Relaxed structures from a DFT study of a free-standing 0.61 nm diameter [001] nanowire of PdSi (Pnma); 12 atoms per repeat

They can include metastable forms, forms that only their symmetry keeps from distorting, and reference structures, such as a clean host or a free molecule. Many lattices were held, and may come from another functional.

A wire (6 Pd and 6 Si atoms), relaxed in PBEsol:
12
Lattice="6.1375 0 0 0 16.6 0 0 -8.3 14.376" pbc="T F F"
Si 3.5 4.15 4.525
Pd 1.26 4.15 5.483
Pd 4.961 2.678 5.639
Pd 4.961 5.622 5.639
Si 2.807 2.689 6.622
Si 2.807 5.611 6.622
Si 5.769 4.15 7.303
Pd 1.884 4.15 8.401
Pd 4.265 2.722 8.491
Pd 4.265 5.578 8.491
Si 0.174 2.9 9.52
Si 0.174 5.4 9.52

A wire (6 Pd and 6 Si atoms), relaxed in r2SCAN:
12
Lattice="6.1375 0 0 0 16.6 0 0 -8.3 14.376" pbc="T F F"
Si 3.527 4.15 4.527
Pd 1.276 4.15 5.483
Pd 4.978 2.658 5.645
Pd 4.978 5.642 5.645
Si 2.814 2.667 6.595
Si 2.814 5.633 6.595
Si 5.742 4.15 7.324
Pd 1.873 4.15 8.377
Pd 4.251 2.681 8.497
Pd 4.251 5.619 8.497
Si 0.16 2.918 9.536
Si 0.16 5.382 9.536
